DFT results

Compound	Space group	System	Theory	Remark	Result
4H-silicon carbide	-	N–S defect pair (N_i–S_C), at a hexagonal (h) C lattice site, total spin moment 1 μB in the 0 charge state and 0 μB in the -1 charge state, a metastable rather than ground state in the -1 charge state	hybrid DFT (HSE06)	one charge is never the lowest (negative U); one charge would lose its carrier to a band	transition level above valence band (0/-1) 3.14 eV; transition level below conduction band (0/-1) 0.00 eV
ordered Mg0.75Cd0.25Te	P-43m	Nb-on-Mg substitution (Nb_Mg), chemically ordered alloy	r2SCAN+rVV10 with HSE06 band edges	spin-orbit coupling matters here, and is left out; less sure for a partly filled d or f shell; a charge may not be stable; an unsure finite-size correction; the host's gap may be too narrow	transition level above valence band (+3/+2) 0.07 eV; transition level below conduction band (+3/+2) 2.69 eV
ferroelectric orthorhombic hafnia	-	O self-interstitial (O_i), net spin moment: 1 μB for charge -1, 0 μB for charge -2	DD-r2SCAN	one charge is never the lowest (negative U)	transition level above valence band (-1/-2) 2.26 eV; transition level below conduction band (-1/-2) 4.62 eV
diamond cubic silicon	-	Sb–C defect pair (Sb_Si–C_Si), net spin moment: 1 μB for charge 0, 0 μB for charge -1	DD-r2SCAN	-	transition level above valence band (0/-1) 1.09 eV; transition level below conduction band (0/-1) 0.06 eV